Computed values

With TASK, we obtain for Ta-on-Hf substitutional defect near the amorphous HfO2/amorphous SiO2 heterointerface (at a depth of 0.1 Å in amorphous HfO2 from interface 2, 7-fold coordinated by O) (remark: one site in one model; includes a wider rearrangement of the stack; not converged with the cell's size; the same calculation in HSE06 missed its lab check) a Hubbard U of the defect level, U_eff, with q = -1 as the middle charge state of 0.29 eV, a Hubbard U of the defect level, U_eff, with q = -2 as the middle charge state of -0.13 eV and a Hubbard U of the defect level, U_eff, with q = -3 as the middle charge state of 1.10 eV.